Within GGA-PBEsol, ScBa2BiO6 (P4/mmm) (+3% biaxial strain in the (001) plane) is found to have a strain energy per atom of 21.75 meV per atom and a mean biaxial stress (tension positive) of 7.584 GPa.
Within GFN1-xTB (tight binding), ordered Ga1.5Al0.5O3 (R3) (+4.5% biaxial strain in the (0001) plane, other dimensions held) is found to have a strain energy per atom of 41.96 meV per atom and a mean biaxial stress (tension positive) of 13.00 GPa.
Cd8SSe4Te3 (P3m1) (-0.5% biaxial strain in the (0001) plane) was studied in PET-OMAD-S (machine-learned potential), where its strain energy per atom equals 0.361 meV per atom and its mean biaxial stress (tension positive) equals -0.388 GPa.
ordered Ta0.5Nb0.5N (C2/m) (+3% shear strain between [001] and [010]) was studied in PET-OMat-S (machine-learned potential), where its strain energy per atom equals 4.205 meV per atom and its shear stress τ equals 4.057 GPa.
Within PET-OMAD-S (machine-learned potential), N4ScTi3 (Pm-3m) (+2% biaxial strain in the (001) plane) is found to have a strain energy per atom of 12.88 meV per atom and a mean biaxial stress (tension positive) of 10.08 GPa.
HfO6Si2 (C222) (+5.4% shear strain between [100] and [010]) was studied in GGA-PBE, where its strain energy per atom equals 4.262 meV per atom and its shear stress τ equals 1.491 GPa.
Ir2Mn2SiSn (Pmn2_1) (+1% biaxial strain in the (001) plane) was studied in PET-OMat-S (machine-learned potential), where its strain energy per atom equals 0.620 meV per atom and its mean biaxial stress (tension positive) equals 0.650 GPa.
Within PET-OMat-S (machine-learned potential), Au3In2 (P-3m1) (+1% uniaxial strain along [11-20]) is found to have a strain energy per atom of -0.364 meV per atom and a uniaxial stress σ (positive in tension) of -0.465 GPa.
HfO6SnSrZr (R3m) (-1.5% biaxial strain in the (0001) plane, other dimensions held) was studied in CHGNet 0.3.0 (machine-learned potential), where its strain energy per atom equals 5.551 meV per atom and its mean biaxial stress (tension positive) equals -4.122 GPa.
Within PET-OMAD-S (machine-learned potential), PtGe3Se3Te (P4/mmm) (+2% uniaxial strain along [110], other dimensions held) is found to have a strain energy per atom of 2.947 meV per atom and a uniaxial stress σ (positive in tension) of 2.216 GPa.
O6Pb2TiZr (Pmm2) (+1.5% biaxial strain in the (010) plane) was studied in GGA-PBEsol, where its strain energy per atom equals 3.398 meV per atom and its mean biaxial stress (tension positive) equals 2.581 GPa.
Within GGA-PBEsol, GeO5Y2 (C2/c) (+2.4% biaxial strain in the (100) plane, other dimensions held) is found to have a strain energy per atom of 8.507 meV per atom and a mean biaxial stress (tension positive) of 4.449 GPa.
Within CHGNet 0.3.0 (machine-learned potential), CNNb2 (Pm) (-3% biaxial strain in the (100) plane, other dimensions held) is found to have a strain energy per atom of 37.66 meV per atom and a mean biaxial stress (tension positive) of -19.28 GPa.
Within LDA, AlN6Sc3Y2 (P3m1) (+0.5% biaxial strain in the (0001) plane) is found to have a strain energy per atom of 0.757 meV per atom and a mean biaxial stress (tension positive) of 2.289 GPa.
tausonite (O3SrTi) (+2.4% uniaxial strain along [111]) was studied in GGA-PBEsol, where its strain energy per atom equals 6.126 meV per atom and its uniaxial stress σ (positive in tension) equals 6.744 GPa.
Within rev-vdW-DF2, F2H4N2Sn (C2/m) (+1.5% shear strain between [001] and [010]) is found to have a strain energy per atom of 0.033 meV per atom and a shear stress τ of 0.067 GPa.
O2Ti (P6_222) (-3% biaxial strain in the (11-20) plane) was studied in GGA-PBEsol, where its strain energy per atom equals 9.712 meV per atom and its mean biaxial stress (tension positive) equals -2.444 GPa.
Ag3Cu3In2 (Pmm2) (+2% uniaxial strain along [100], other dimensions held) was studied in PET-OMat-S (machine-learned potential) (remark: doubtful: it relaxed to a cell whose proportions differ from the given one's by over 8%), where its strain energy per atom equals 1.955 meV per atom and its uniaxial stress σ (positive in tension) equals 1.615 GPa.
Within GGA-PBEsol, a two-dimensional (2D) nanosheet of ordered AlSe0.5S0.5 (+2% biaxial strain in its plane) is found to have a strain energy per atom of 6.850 meV per atom and an average in-plane stress (tensile positive) of 1.870 N/m.
Within SevenNet-0 (machine-learned potential), CoMnNi6 (P4/mmm) (+1.6% biaxial strain in the (001) plane) is found to have a strain energy per atom of 3.092 meV per atom and a mean biaxial stress (tension positive) of 2.700 GPa.
Within PET-OMAD-S (machine-learned potential), HfNTi (Pmn2_1) (-1.2% biaxial strain in the (010) plane) is found to have a strain energy per atom of 3.364 meV per atom and a mean biaxial stress (tension positive) of -3.176 GPa.
ordered InAs0.75Sb0.25 (Amm2) (-4.5% biaxial strain in the (001) plane, other dimensions held) was studied in PBEsol+D3, where its strain energy per atom equals 49.89 meV per atom and its mean biaxial stress (tension positive) equals -6.616 GPa.
Within MACE-MPA-0 (machine-learned potential), CGe7 (P3m1) (+3% shear strain between [0001] and [1-100]) is found to have a strain energy per atom of 1.740 meV per atom and a shear stress τ of 0.898 GPa.
Br2Cs4FH (Cmmm) (-3.6% biaxial strain in the (010) plane) was studied in GGA-PBE, where its strain energy per atom equals 8.595 meV per atom and its mean biaxial stress (tension positive) equals -1.022 GPa.
Within GGA-PBE, As8Ge3K4Na4Si (C2) (-2.4% biaxial strain in the (001) plane) is found to have a strain energy per atom of 3.759 meV per atom and a mean biaxial stress (tension positive) of -0.854 GPa.
Hf2Si2PI (P4mm) (+2% uniaxial strain along [001], other dimensions held) was studied in SevenNet-0 (machine-learned potential) (remark: doubtful: it relaxed to a cell whose proportions differ from the given one's by over 8%), where its strain energy per atom equals 0.645 meV per atom and its uniaxial stress σ (positive in tension) equals 0.452 GPa.
Within MACE-MPA-0 (machine-learned potential), GaInSTe (Pm) (+2.4% biaxial strain in the (001) plane) is found to have a strain energy per atom of 2.600 meV per atom and a mean biaxial stress (tension positive) of 0.794 GPa.
Within PET-OMat-S (machine-learned potential), NbO4V (Cmmm) (+3% biaxial strain in the (010) plane) is found to have a strain energy per atom of 30.39 meV per atom and a mean biaxial stress (tension positive) of 13.18 GPa.
AlGa2P3 (I-4m2) (-2.4% biaxial strain in the (001) plane) was studied in GFN1-xTB (tight binding), where its strain energy per atom equals 8.868 meV per atom and its mean biaxial stress (tension positive) equals -2.764 GPa.
GaSe (I4/mcm) (-1.2% uniaxial strain along [110]) was studied in LDA, where its strain energy per atom equals 0.709 meV per atom and its uniaxial stress σ (positive in tension) equals -0.775 GPa.
GeN8Si2Sn2Zr (Pm) (-3% uniaxial strain along [001]) was studied in LDA, where its strain energy per atom equals 1.907 meV per atom and its uniaxial stress σ (positive in tension) equals -1.355 GPa.
CoPdTe4 (P2/m) (-2.4% biaxial strain in the (001) plane) was studied in PET-OMat-S (machine-learned potential), where its strain energy per atom equals 6.760 meV per atom and its mean biaxial stress (tension positive) equals -1.974 GPa.